Calculated properties

rev-vdW-DF2 predicts that the reaction H2* → 2 H* on Si-terminated PtSi(011) (axes b < a < c) precovered with 15.8 Si per nm² (1.58 nm² cell) (remark: the search may have missed a lower arrangement of the layer) has a H···H distance in the TS, breaking bond of 0.93 angstrom, a transition-state imaginary-mode wavenumber with immobile slab atoms, sign dropped of 598 cm⁻¹, a transition-state net Bader charge of the adsorbate of -0.24 e and a ZPE(TS) − ZPE(reactant state) of 0.00 eV.